Calculated properties

| Compound | Symmetry | Functional | Result |
|---|---|---|---|
| trigonal Cs₂IrAgH₆ | P-3m1, trigonal | DFT (r2SCAN) | V_zz at the H nucleus 1.17 ×10²¹ V/m²; EFG asymmetry parameter η at the H site 0.04; H NQCC (absolute value) 0.081 MHz; maximum hydrogen nuclear quadrupole resonance (NQR) frequency 0.062 MHz |
| trigonal YCu₃S₃ | P-31m, trigonal | DFT (r2SCAN) | V_zz at the S nucleus 0.81 ×10²¹ V/m²; EFG asymmetry parameter η at the S site 0.10; S NQCC (absolute value) 1.35 MHz; maximum sulfur nuclear quadrupole resonance (NQR) frequency 0.678 MHz |
| Cs2TlF6 | Fm-3m | DFT (r2SCAN) | V_zz at the Cs nucleus 0.00 ×10²¹ V/m²; V_zz at the Tl nucleus 0.00 ×10²¹ V/m²; V_zz at the F nucleus 17.5 ×10²¹ V/m²; EFG asymmetry parameter η at the F site 0.00 |
| orthorhombic SnBi | Imm2, orthorhombic | r2SCAN+rVV10 | V_zz at the Sn nucleus 0.52 ×10²¹ V/m²; EFG asymmetry parameter η at the Sn site 0.56; V_zz at the Bi nucleus 15.4 ×10²¹ V/m²; EFG asymmetry parameter η at the Bi site 0.62; Bi NQCC (absolute value) 157 MHz; maximum bismuth nuclear quadrupole resonance (NQR) frequency 25.3 MHz |
| orthorhombic Rb₂SnO₂S | Cmcm, orthorhombic | DFT (r2SCAN) | V_zz at the Rb nucleus -2.35 ×10²¹ V/m²; EFG asymmetry parameter η at the Rb site 0.88; Rb NQCC (absolute value) 7.58 MHz; maximum rubidium nuclear quadrupole resonance (NQR) frequency 4.26 MHz; V_zz at the Sn nucleus -4.36 ×10²¹ V/m²; EFG asymmetry parameter η at the Sn site 0.09 |
| Ra2AcAg5S6 | C2/m | r2SCAN+rVV10 | V_zz at the Ra nucleus 5.17 ×10²¹ V/m²; EFG asymmetry parameter η at the Ra site 0.88; V_zz at the Ac nucleus -8.50 ×10²¹ V/m²; EFG asymmetry parameter η at the Ac site 0.38 |
| KPdCl3 | C2/m | r2SCAN+rVV10 | V_zz at the K nucleus -1.03 ×10²¹ V/m²; EFG asymmetry parameter η at the K site 0.65; K NQCC (absolute value) 1.50 MHz; maximum potassium nuclear quadrupole resonance (NQR) frequency 0.803 MHz |
| monoclinic TlH₅P₂O₈ | C2/c, monoclinic | DFT (r2SCAN) | V_zz at the Tl nucleus -7.83 ×10²¹ V/m²; EFG asymmetry parameter η at the Tl site 0.73; V_zz at the P nucleus 2.35 ×10²¹ V/m²; EFG asymmetry parameter η at the P site 0.92 |
| orthorhombic Y₃Au₄In₂ | Amm2, orthorhombic | DFT (r2SCAN) | V_zz at the In nucleus -7.72 ×10²¹ V/m²; EFG asymmetry parameter η at the In site 0.30; In NQCC (absolute value) 144 MHz; maximum indium nuclear quadrupole resonance (NQR) frequency 23.9 MHz |
| tetragonal TlAcSnCl₆ | P4₂nm, tetragonal | r2SCAN+rVV10 | V_zz at the Tl nucleus 4.07 ×10²¹ V/m²; EFG asymmetry parameter η at the Tl site 0.02; V_zz at the Ac nucleus 11.2 ×10²¹ V/m²; EFG asymmetry parameter η at the Ac site 0.64; V_zz at the Sn nucleus -1.71 ×10²¹ V/m²; EFG asymmetry parameter η at the Sn site 0.61 |
| orthorhombic ScRhCuAu | Pmmm, orthorhombic | DFT (r2SCAN) | V_zz at the Sc nucleus -1.28 ×10²¹ V/m²; EFG asymmetry parameter η at the Sc site 0.58; Sc NQCC (absolute value) 6.82 MHz; maximum scandium nuclear quadrupole resonance (NQR) frequency 1.41 MHz; V_zz at the Rh nucleus -9.76 ×10²¹ V/m²; EFG asymmetry parameter η at the Rh site 0.44 |
| Cs2SeBr2Cl4 | I4/mmm | r2SCAN+rVV10 | V_zz at the Br nucleus 47.9 ×10²¹ V/m²; EFG asymmetry parameter η at the Br site 0.00; Br NQCC (absolute value) 357 MHz; maximum bromine nuclear quadrupole resonance (NQR) frequency 179 MHz; V_zz at the Cl nucleus 21.4 ×10²¹ V/m²; EFG asymmetry parameter η at the Cl site 0.04 |
| UPd2Ge2 | I4/mmm | DFT (r2SCAN) | V_zz at the Pd nucleus -0.92 ×10²¹ V/m²; EFG asymmetry parameter η at the Pd site 0.80; Pd NQCC (absolute value) 14.6 MHz; maximum palladium nuclear quadrupole resonance (NQR) frequency 4.00 MHz; V_zz at the Ge nucleus 5.54 ×10²¹ V/m²; EFG asymmetry parameter η at the Ge site 0.19 |
| orthorhombic GaVO₃ | Cmcm, orthorhombic | r2SCAN+U | V_zz at the Ga nucleus 3.29 ×10²¹ V/m²; EFG asymmetry parameter η at the Ga site 0.21; Ga NQCC (absolute value) 13.6 MHz; maximum gallium nuclear quadrupole resonance (NQR) frequency 6.86 MHz; V_zz at the V nucleus 4.55 ×10²¹ V/m²; EFG asymmetry parameter η at the V site 0.86 |
| NaScAs2O7 | C2 | DFT (r2SCAN) | V_zz at the Na nucleus 1.84 ×10²¹ V/m²; EFG asymmetry parameter η at the Na site 0.48; Na NQCC (absolute value) 4.62 MHz; maximum sodium nuclear quadrupole resonance (NQR) frequency 2.40 MHz; V_zz at the Sc nucleus -0.98 ×10²¹ V/m²; EFG asymmetry parameter η at the Sc site 0.56 |
| trigonal Ba₃ScSn₂O₉ | P-3m1, trigonal | DFT (r2SCAN) | V_zz at the Sc nucleus -0.12 ×10²¹ V/m²; EFG asymmetry parameter η at the Sc site 0.00; Sc NQCC (absolute value) 0.662 MHz; maximum scandium nuclear quadrupole resonance (NQR) frequency 0.142 MHz; V_zz at the Sn nucleus 0.56 ×10²¹ V/m²; EFG asymmetry parameter η at the Sn site 0.00 |
| tetragonal Sr₂Ir₃CuGa₄ | P-4m2, tetragonal | DFT (r2SCAN) | V_zz at the Sr nucleus -2.51 ×10²¹ V/m²; EFG asymmetry parameter η at the Sr site 0.90; Sr NQCC (absolute value) 18.5 MHz; maximum strontium nuclear quadrupole resonance (NQR) frequency 2.88 MHz; V_zz at the Cu nucleus 5.59 ×10²¹ V/m²; EFG asymmetry parameter η at the Cu site 0.00 |
| monoclinic lead(II) iodate (Pb(IO₃)₂) | P2₁/c, monoclinic | DFT (r2SCAN) | V_zz at the Pb nucleus 8.99 ×10²¹ V/m²; EFG asymmetry parameter η at the Pb site 0.37 |
| monoclinic RaZr₂F₁₀ | C2/c, monoclinic | DFT (r2SCAN) | V_zz at the Ra nucleus 2.97 ×10²¹ V/m²; EFG asymmetry parameter η at the Ra site 0.44; V_zz at the Zr nucleus -5.24 ×10²¹ V/m²; EFG asymmetry parameter η at the Zr site 0.95; Zr NQCC (absolute value) 22.3 MHz; maximum zirconium nuclear quadrupole resonance (NQR) frequency 5.95 MHz |
| Cr2FeC2 | Cmcm | DFT (r2SCAN) | V_zz at the Cr nucleus 2.82 ×10²¹ V/m²; EFG asymmetry parameter η at the Cr site 0.24; Cr NQCC (absolute value) 10.2 MHz; maximum chromium nuclear quadrupole resonance (NQR) frequency 5.17 MHz; V_zz at the Fe nucleus -2.01 ×10²¹ V/m²; EFG asymmetry parameter η at the Fe site 0.01 |
| orthorhombic Sc₆MgAg₅ | Immm, orthorhombic | DFT (r2SCAN) | V_zz at the Mg nucleus -0.35 ×10²¹ V/m²; EFG asymmetry parameter η at the Mg site 0.69; Mg NQCC (absolute value) 1.69 MHz; maximum magnesium nuclear quadrupole resonance (NQR) frequency 0.471 MHz |
| NiPtHfO6 | P42nm | r2SCAN+U | V_zz at the Ni nucleus -2.71 ×10²¹ V/m²; EFG asymmetry parameter η at the Ni site 0.19; Ni NQCC (absolute value) 10.6 MHz; maximum nickel nuclear quadrupole resonance (NQR) frequency 5.34 MHz; V_zz at the Hf nucleus 16.5 ×10²¹ V/m²; EFG asymmetry parameter η at the Hf site 0.31 |
| rhombohedral Pd₂AgAu | R3m, rhombohedral | DFT (r2SCAN) | V_zz at the Ag nucleus -2.93 ×10²¹ V/m²; EFG asymmetry parameter η at the Ag site 0.00 |
| tetragonal Rb₂SrP₄O₁₂ | I-4, tetragonal | DFT (r2SCAN) | V_zz at the Rb nucleus -5.08 ×10²¹ V/m²; EFG asymmetry parameter η at the Rb site 0.28; Rb NQCC (absolute value) 16.4 MHz; maximum rubidium nuclear quadrupole resonance (NQR) frequency 8.31 MHz; V_zz at the Sr nucleus -1.10 ×10²¹ V/m²; EFG asymmetry parameter η at the Sr site 0.00 |
| tetragonal YTiRu₂ | P4/mmm, tetragonal | DFT (r2SCAN) | V_zz at the Y nucleus -4.30 ×10²¹ V/m²; EFG asymmetry parameter η at the Y site 0.00; V_zz at the Ti nucleus 0.41 ×10²¹ V/m²; EFG asymmetry parameter η at the Ti site 0.00; Ti NQCC (absolute value) 2.45 MHz; maximum titanium nuclear quadrupole resonance (NQR) frequency 0.525 MHz |
| triclinic C₁₃H₉ClCu₂N₄ | P-1, triclinic | r2SCAN+rVV10 | V_zz at the Cl nucleus -6.22 ×10²¹ V/m²; EFG asymmetry parameter η at the Cl site 0.27; Cl NQCC (absolute value) 12.3 MHz; maximum chlorine nuclear quadrupole resonance (NQR) frequency 6.22 MHz |
| trigonal CaYCu₂Si₂ | P-3m1, trigonal | DFT (r2SCAN) | V_zz at the Ca nucleus -1.09 ×10²¹ V/m²; EFG asymmetry parameter η at the Ca site 0.00; Ca NQCC (absolute value) 1.08 MHz; maximum calcium nuclear quadrupole resonance (NQR) frequency 0.231 MHz; V_zz at the Y nucleus -1.19 ×10²¹ V/m²; EFG asymmetry parameter η at the Y site 0.00 |
| tetragonal Ti₅CrGa₂ | P-4m2, tetragonal | DFT (r2SCAN) | V_zz at the Cr nucleus 2.14 ×10²¹ V/m²; EFG asymmetry parameter η at the Cr site 0.26; Cr NQCC (absolute value) 7.75 MHz; maximum chromium nuclear quadrupole resonance (NQR) frequency 3.91 MHz; V_zz at the Ga nucleus 2.26 ×10²¹ V/m²; EFG asymmetry parameter η at the Ga site 0.78 |
| tetragonal ScZrAs₂ | I4₁/amd, tetragonal | DFT (r2SCAN) | V_zz at the Sc nucleus 0.25 ×10²¹ V/m²; EFG asymmetry parameter η at the Sc site 0.00; Sc NQCC (absolute value) 1.33 MHz; maximum scandium nuclear quadrupole resonance (NQR) frequency 0.286 MHz; V_zz at the Zr nucleus 0.31 ×10²¹ V/m²; EFG asymmetry parameter η at the Zr site 0.00 |
| orthorhombic LiScPaS₄ | Imma, orthorhombic | DFT (r2SCAN) | V_zz at the Li nucleus -0.036 ×10²¹ V/m²; EFG asymmetry parameter η at the Li site 0.61; Li NQCC (absolute value) 0.035 MHz; maximum lithium nuclear quadrupole resonance (NQR) frequency 0.018 MHz; V_zz at the Sc nucleus 0.41 ×10²¹ V/m²; EFG asymmetry parameter η at the Sc site 0.14 |
| hexagonal Y₃Hf₃CoTe₂ | P-62m, hexagonal | DFT (r2SCAN) | V_zz at the Y nucleus 6.84 ×10²¹ V/m²; EFG asymmetry parameter η at the Y site 0.97; V_zz at the Hf nucleus -14.6 ×10²¹ V/m²; EFG asymmetry parameter η at the Hf site 0.16; Hf NQCC (absolute value) 1194 MHz; maximum hafnium nuclear quadrupole resonance (NQR) frequency 255 MHz |
| monoclinic AgCuCl₄ | C2/c, monoclinic | r2SCAN+U+rVV10 | V_zz at the Ag nucleus -3.82 ×10²¹ V/m²; EFG asymmetry parameter η at the Ag site 0.83; V_zz at the Cu nucleus -12.5 ×10²¹ V/m²; EFG asymmetry parameter η at the Cu site 0.01; Cu NQCC (absolute value) 66.7 MHz; maximum copper nuclear quadrupole resonance (NQR) frequency 33.3 MHz |